{"compound": "FeCoB2", "space_group": "Amm2", "method": "DFT (LDA)", "mean density of states in a window of roughly ±0.2 eV centred on E_F [states/eV per atom]": 0.730, "⟨v_F⟩ [10⁵ m/s]": 1.901, "spin polarisation near the Fermi level [%]": -25.08, "maximum atom-resolved spin moment [μB]": 0.670}
{"compound": "V2CO", "space_group": "P63/mmc", "method": "WC", "mean density of states in a window of roughly ±0.2 eV centred on E_F [states/eV per atom]": 0.606}